Relaxed structures from a DFT study of the reaction Ge-H* + WF6 → Ge-WF5* + HF (ligand exchange on a hydrogen-ended surface) on Ge(111), with one H on each top Ge atom

They can include metastable forms and reference structures, such as a clean host or a free molecule. Learned potentials proposed many of the starting structures, and made any amorphous part.

A slab (F6Ge54H18W), relaxed in r2SCAN+rVV10 with the first 27 atoms held:
79
Lattice="11.9997 0 0 -5.9999 10.3921 0 0 0 27.5" pbc="T T F"
H 0 0 6
H 4 0 6
H 8 0 6
H -2 3.464 6
H 2 3.464 6
H 6 3.464 6
H -4 6.928 6
H 0 6.928 6
H 4 6.928 6
Ge 0 0 7.541
Ge 4 0 7.541
Ge 8 0 7.541
Ge -2 3.464 7.541
Ge 2 3.464 7.541
Ge 6 3.464 7.541
Ge -4 6.928 7.541
Ge 0 6.928 7.541
Ge 4 6.928 7.541
Ge 0 2.309 8.358
Ge 4 2.309 8.358
Ge 8 2.309 8.358
Ge -2 5.773 8.358
Ge 2 5.773 8.358
Ge 6 5.773 8.358
Ge -4 9.237 8.358
Ge 0 9.237 8.358
Ge 4 9.237 8.358
Ge 0.002 2.307 10.792
Ge 4.003 2.308 10.793
Ge 8.004 2.306 10.792
Ge -1.997 5.775 10.796
Ge 2.003 5.772 10.793
Ge 6.003 5.771 10.793
Ge -3.994 9.234 10.795
Ge 0.001 9.234 10.796
Ge 4.003 9.236 10.792
Ge 2.002 1.153 11.609
Ge 6.005 1.153 11.609
Ge 10.003 1.152 11.615
Ge 0.003 4.615 11.609
Ge 4.003 4.617 11.612
Ge 8.004 4.615 11.609
Ge -1.996 8.081 11.633
Ge 2.004 8.082 11.609
Ge 6.003 8.081 11.609
Ge 2.004 1.151 14.047
Ge 6.008 1.151 14.045
Ge 0.005 4.614 14.046
Ge 8.006 4.614 14.046
Ge 2.007 8.08 14.046
Ge 6.005 8.08 14.045
Ge 10.006 1.151 14.055
Ge 4.005 4.615 14.051
Ge -1.994 8.079 14.083
Ge 4.007 0.009 14.836
Ge -1.994 3.462 14.835
Ge 2.005 3.459 14.831
Ge 6.008 3.459 14.83
Ge 0.017 6.918 14.837
Ge 4.007 6.926 14.83
Ge 7.995 6.918 14.836
Ge -5.991 10.387 14.836
Ge 2.005 10.387 14.835
H 4.011 0.062 16.372
H -1.992 3.466 16.375
H 2.006 3.457 16.372
H 6.011 3.457 16.372
H 0.065 6.891 16.373
H 4.009 6.927 16.372
H 7.95 6.888 16.372
H -5.986 10.383 16.376
H 2.003 10.384 16.376
F -1.994 6.571 18.059
F -3.299 8.83 18.051
F -0.692 8.829 18.073
W -2.003 8.075 19.133
F -3.317 7.32 20.178
F -0.704 7.32 20.2
F -2.012 9.582 20.193

A slab (F6Ge54H18W), relaxed in r2SCAN+rVV10 with the first 27 atoms held:
79
Lattice="11.9997 0 0 -5.9999 10.3921 0 0 0 27.5" pbc="T T F"
H 0 0 6
H 4 0 6
H 8 0 6
H -2 3.464 6
H 2 3.464 6
H 6 3.464 6
H -4 6.928 6
H 0 6.928 6
H 4 6.928 6
Ge 0 0 7.541
Ge 4 0 7.541
Ge 8 0 7.541
Ge -2 3.464 7.541
Ge 2 3.464 7.541
Ge 6 3.464 7.541
Ge -4 6.928 7.541
Ge 0 6.928 7.541
Ge 4 6.928 7.541
Ge 0 2.309 8.358
Ge 4 2.309 8.358
Ge 8 2.309 8.358
Ge -2 5.773 8.358
Ge 2 5.773 8.358
Ge 6 5.773 8.358
Ge -4 9.237 8.358
Ge 0 9.237 8.358
Ge 4 9.237 8.358
Ge 0.003 2.307 10.794
Ge 4.001 2.31 10.794
Ge 8.005 2.31 10.795
Ge -1.999 5.768 10.795
Ge 2.005 5.767 10.795
Ge 6.003 5.771 10.799
Ge -4.001 9.235 10.794
Ge 0.003 9.235 10.783
Ge 4.007 9.235 10.795
Ge 6.003 1.15 11.597
Ge 2.002 1.153 11.615
Ge 10.003 1.152 11.615
Ge 0.003 4.616 11.615
Ge 4.005 4.617 11.629
Ge 8.001 4.617 11.629
Ge -1.995 8.082 11.597
Ge 2.001 8.081 11.597
Ge 6.003 8.078 11.629
Ge 6.006 1.144 14.027
Ge -1.99 8.081 14.027
Ge 2.001 8.081 14.027
Ge 10.006 1.15 14.055
Ge 2.004 1.15 14.055
Ge 0.005 4.615 14.054
Ge 4.008 4.615 14.076
Ge 8.001 4.615 14.077
Ge 6.005 8.077 14.075
Ge 6.005 3.436 14.842
Ge -1.992 3.459 14.842
Ge 2.004 3.458 14.842
Ge -3.977 6.935 14.838
Ge 0.006 6.929 14.823
Ge 3.988 6.934 14.838
Ge -5.994 10.39 14.846
Ge -1.99 10.385 14.821
Ge 2.001 10.384 14.822
H 0.007 0.004 16.387
H 6.005 3.336 16.376
H -1.982 3.453 16.383
H 1.998 3.453 16.383
H 0.008 6.941 16.364
H -3.889 6.986 16.372
H 3.908 6.981 16.372
H -1.977 10.378 16.362
H 1.992 10.377 16.363
F 6.029 5.731 17.215
F 5.854 7.838 18.721
F 4.151 5.895 19.014
W 5.988 6.027 19.047
F 7.826 6.158 19.051
F 6.124 4.211 19.323
F 5.949 6.325 20.864

A slab (F6Ge54H18W), relaxed in r2SCAN+rVV10 with the first 27 atoms held:
79
Lattice="11.9997 0 0 -5.9999 10.3921 0 0 0 27.5" pbc="T T F"
H 0 0 6
H 4 0 6
H 8 0 6
H -2 3.464 6
H 2 3.464 6
H 6 3.464 6
H -4 6.928 6
H 0 6.928 6
H 4 6.928 6
Ge 0 0 7.541
Ge 4 0 7.541
Ge 8 0 7.541
Ge -2 3.464 7.541
Ge 2 3.464 7.541
Ge 6 3.464 7.541
Ge -4 6.928 7.541
Ge 0 6.928 7.541
Ge 4 6.928 7.541
Ge 0 2.309 8.358
Ge 4 2.309 8.358
Ge 8 2.309 8.358
Ge -2 5.773 8.358
Ge 2 5.773 8.358
Ge 6 5.773 8.358
Ge -4 9.237 8.358
Ge 0 9.237 8.358
Ge 4 9.237 8.358
Ge 0.004 2.309 10.794
Ge 4.003 2.307 10.793
Ge 8.002 2.31 10.796
Ge -1.999 5.769 10.797
Ge 2.002 5.771 10.793
Ge 6.006 5.769 10.796
Ge -3.994 9.235 10.794
Ge 0.003 9.234 10.793
Ge 4.004 9.236 10.789
Ge 2.003 1.152 11.613
Ge 6.003 1.151 11.61
Ge 10.003 1.152 11.606
Ge 0.003 4.618 11.617
Ge 4.002 4.617 11.61
Ge 8.003 4.616 11.633
Ge -1.995 8.079 11.618
Ge 2.006 8.082 11.605
Ge 6.003 8.081 11.606
Ge 6.005 1.149 14.047
Ge 10.007 1.15 14.042
Ge 4.004 4.614 14.047
Ge 2.009 8.081 14.04
Ge 6.005 8.08 14.041
Ge 2.005 1.15 14.053
Ge 0.006 4.618 14.059
Ge 8.002 4.613 14.082
Ge -1.991 8.076 14.059
Ge -1.988 3.452 14.838
Ge 2.006 3.46 14.835
Ge 5.995 3.453 14.841
Ge -3.999 6.932 14.838
Ge 0.017 6.93 14.837
Ge 4.007 6.925 14.827
Ge -5.996 10.386 14.83
Ge -1.993 10.387 14.834
Ge 2.008 10.388 14.827
H -1.959 3.401 16.375
H 5.959 3.43 16.378
H 2.013 3.459 16.376
H 0.056 6.949 16.373
H 4.009 6.926 16.368
H -4.027 6.978 16.375
H -1.989 10.391 16.376
H 2.012 10.386 16.369
H 6.001 10.382 16.371
F -1.881 5.839 17.784
F 7.882 4.529 17.868
F -2.031 3.614 19.136
W -2.963 5.205 19.146
F -3.893 6.796 19.137
F -1.798 5.888 20.398
F 7.945 4.563 20.482

A slab (F5Ge54H17W), relaxed in r2SCAN+rVV10 with the first 27 atoms held:
77
Lattice="11.9997 0 0 -5.9999 10.3921 0 0 0 27.5" pbc="T T F"
H 0 0 6
H 4 0 6
H 8 0 6
H -2 3.464 6
H 2 3.464 6
H 6 3.464 6
H -4 6.928 6
H 0 6.928 6
H 4 6.928 6
Ge 0 0 7.541
Ge 4 0 7.541
Ge 8 0 7.541
Ge -2 3.464 7.541
Ge 2 3.464 7.541
Ge 6 3.464 7.541
Ge -4 6.928 7.541
Ge 0 6.928 7.541
Ge 4 6.928 7.541
Ge 0 2.309 8.358
Ge 4 2.309 8.358
Ge 8 2.309 8.358
Ge -2 5.773 8.358
Ge 2 5.773 8.358
Ge 6 5.773 8.358
Ge -4 9.237 8.358
Ge 0 9.237 8.358
Ge 4 9.237 8.358
Ge 0.004 2.312 10.793
Ge 4.001 2.311 10.795
Ge 7.998 2.304 10.789
Ge -1.994 5.769 10.797
Ge 2.002 5.769 10.795
Ge 6.001 5.773 10.798
Ge -4.001 9.239 10.798
Ge 0.005 9.239 10.794
Ge 4.003 9.233 10.787
Ge 2.003 1.155 11.615
Ge 6 1.154 11.613
Ge 10.002 1.15 11.586
Ge 0.005 4.617 11.628
Ge 4.004 4.618 11.62
Ge 8.004 4.614 11.607
Ge -1.999 8.08 11.612
Ge 2.005 8.08 11.6
Ge 6.003 8.081 11.622
Ge 10.001 1.147 14.01
Ge 8.021 4.594 14.05
Ge 2.01 8.083 14.03
Ge 2.003 1.155 14.055
Ge 6.009 1.158 14.051
Ge 0.007 4.615 14.074
Ge 4.008 4.622 14.063
Ge -1.96 8.094 14.062
Ge 5.993 8.093 14.073
Ge -0.006 0.017 14.834
Ge 4.007 0.011 14.845
Ge 10.016 3.432 14.838
Ge 2.013 3.461 14.845
Ge 6.008 3.466 14.845
Ge -3.988 6.92 14.801
Ge 3.996 6.929 14.848
Ge 2.012 10.388 14.819
Ge 0.03 6.927 14.851
H 4.015 0.009 16.384
H 11.944 0.075 16.367
H 10.005 3.342 16.371
H 6.02 3.446 16.384
H 2.019 3.453 16.385
H 3.955 6.946 16.384
H 0.078 6.971 16.386
H 2.031 10.388 16.359
F -2.337 5.87 16.806
F 6.489 6.215 17.309
W -3.781 6.904 17.424
F -4.69 8.516 17.372
F -2.437 8.033 18.018
F 8.313 5.659 18.798

A slab (F5Ge54H17W), relaxed in r2SCAN+rVV10 with the first 27 atoms held:
77
Lattice="11.9997 0 0 -5.9999 10.3921 0 0 0 27.5" pbc="T T F"
H 0 0 6
H 4 0 6
H 8 0 6
H -2 3.464 6
H 2 3.464 6
H 6 3.464 6
H -4 6.928 6
H 0 6.928 6
H 4 6.928 6
Ge 0 0 7.541
Ge 4 0 7.541
Ge 8 0 7.541
Ge -2 3.464 7.541
Ge 2 3.464 7.541
Ge 6 3.464 7.541
Ge -4 6.928 7.541
Ge 0 6.928 7.541
Ge 4 6.928 7.541
Ge 0 2.309 8.358
Ge 4 2.309 8.358
Ge 8 2.309 8.358
Ge -2 5.773 8.358
Ge 2 5.773 8.358
Ge 6 5.773 8.358
Ge -4 9.237 8.358
Ge 0 9.237 8.358
Ge 4 9.237 8.358
Ge 0.005 2.309 10.793
Ge 3.999 2.308 10.795
Ge 7.998 2.309 10.787
Ge -1.997 5.767 10.799
Ge 2.002 5.769 10.796
Ge 6.003 5.77 10.798
Ge -3.998 9.24 10.798
Ge 0.008 9.236 10.795
Ge 4 9.233 10.789
Ge 2.003 1.154 11.626
Ge 6.002 1.154 11.603
Ge 9.999 1.152 11.582
Ge 0.004 4.615 11.621
Ge 4.005 4.616 11.617
Ge 8.003 4.615 11.623
Ge -1.997 8.079 11.61
Ge 2.006 8.077 11.612
Ge 6.004 8.082 11.611
Ge 6.009 1.155 14.035
Ge 9.996 1.151 14.003
Ge 2.002 1.154 14.07
Ge 0.005 4.612 14.063
Ge 4.011 4.615 14.058
Ge 8.014 4.598 14.073
Ge -1.964 8.102 14.061
Ge 2.012 8.08 14.05
Ge 5.994 8.107 14.056
Ge 8.009 0.002 14.818
Ge 11.982 0.024 14.836
Ge -1.983 3.434 14.837
Ge 2.011 3.465 14.844
Ge 6.004 3.454 14.848
Ge -3.997 6.932 14.801
Ge 0.022 6.92 14.848
Ge 4.011 6.923 14.842
Ge 4.015 0.016 14.85
H 4.065 0.027 16.386
H 8.025 0.015 16.359
H 11.898 0.065 16.369
H 10.03 3.34 16.369
H 5.991 3.41 16.384
H 2.015 3.468 16.385
H 0.04 6.935 16.385
H 4.015 6.929 16.383
F -4.153 8.858 16.836
F -2.514 5.726 17.187
F 7.061 5.726 17.435
W -3.71 7.126 17.409
F -2.144 7.955 17.957
F 7.258 7.661 18.855

A slab (F5Ge54H17W), relaxed in r2SCAN+rVV10 with the first 27 atoms held:
77
Lattice="11.9997 0 0 -5.9999 10.3921 0 0 0 27.5" pbc="T T F"
H 0 0 6
H 4 0 6
H 8 0 6
H -2 3.464 6
H 2 3.464 6
H 6 3.464 6
H -4 6.928 6
H 0 6.928 6
H 4 6.928 6
Ge 0 0 7.541
Ge 4 0 7.541
Ge 8 0 7.541
Ge -2 3.464 7.541
Ge 2 3.464 7.541
Ge 6 3.464 7.541
Ge -4 6.928 7.541
Ge 0 6.928 7.541
Ge 4 6.928 7.541
Ge 0 2.309 8.358
Ge 4 2.309 8.358
Ge 8 2.309 8.358
Ge -2 5.773 8.358
Ge 2 5.773 8.358
Ge 6 5.773 8.358
Ge -4 9.237 8.358
Ge 0 9.237 8.358
Ge 4 9.237 8.358
Ge 0.005 2.311 10.793
Ge 3.999 2.31 10.795
Ge 7.999 2.308 10.788
Ge -1.993 5.77 10.798
Ge 2.001 5.769 10.795
Ge 6.002 5.774 10.798
Ge -4.001 9.239 10.799
Ge 0.006 9.241 10.795
Ge 4.002 9.233 10.787
Ge 2.003 1.154 11.621
Ge 6.002 1.158 11.611
Ge 10.001 1.15 11.582
Ge 0.005 4.616 11.626
Ge 4.004 4.618 11.616
Ge 8.005 4.617 11.611
Ge -1.997 8.081 11.611
Ge 2.005 8.08 11.602
Ge 6.003 8.082 11.622
Ge 10 1.145 14.004
Ge 6.01 1.158 14.048
Ge 2.01 8.082 14.035
Ge 2.002 1.153 14.063
Ge 0.007 4.613 14.07
Ge 4.008 4.621 14.056
Ge 8.025 4.593 14.057
Ge -1.959 8.096 14.062
Ge 5.994 8.096 14.072
Ge 4.011 0.014 14.847
Ge 11.988 0.018 14.837
Ge -1.98 3.427 14.837
Ge 2.014 3.462 14.844
Ge 6.008 3.466 14.841
Ge -3.99 6.92 14.801
Ge 3.999 6.926 14.846
Ge 2.012 10.389 14.818
Ge 0.03 6.923 14.85
H 4.041 0.023 16.384
H 8.032 0.001 16.358
H 11.916 0.071 16.369
H 10.016 3.33 16.37
H 2.021 3.461 16.385
H 6.017 3.462 16.382
H 3.96 6.931 16.382
H 0.07 6.957 16.386
F -2.394 5.818 16.823
F -4.256 8.821 17.176
W -3.656 7.081 17.405
F 6.515 6.738 17.453
F -2.138 8.011 17.929
F 8.299 5.928 18.857
